When trigonal ZrHfWO$_6$ (P312, No. 149) is calculated with r2SCAN meta-GGA, the mean density of states in a window of roughly ±0.2 eV centred on E$_F$ is 0.783 states/eV per atom, the G$_H$ is 60.24 GPa, the Young's modulus (Voigt–Reuss–Hill average) is 166.0 GPa, the second-order elastic constant C$_{11}$ is 377.0 GPa, the second-order elastic constant C$_{12}$ is 235.0 GPa and the second-order elastic constant C$_{13}$ is 178.4 GPa.
We ran rVV10 on rhombohedral MoCu$_2$Br$_6$ (R$\bar{3}$, No. 148) (+1.2% biaxial strain in the (0001) plane) and found that its mean density of states in a window of roughly ±0.2 eV centred on E$_F$ is 0.547 states/eV per atom, its electron spin polarization in an energy window around E$_F$ is 97.84 %, its maximum spin magnetic moment on a single atom is 1.798 μB, its strain energy is 1.476 meV per atom and its average in-plane normal stress (+ tensile, − compressive) is 0.705 GPa.
When hexagonal ordered Hf$_{0.75}$Zr$_{0.25}$C (P$\bar{6}$m2, No. 187) is calculated with rSCAN, the mean density of states in a window of roughly ±0.2 eV centred on E$_F$ is 0.149 states/eV per atom.
We ran DFT-LDA on tetragonal TaZr$_2$C$_2$N (I4/mmm, No. 139) and found that its mean density of states in a window of roughly ±0.2 eV centred on E$_F$ is 0.291 states/eV per atom.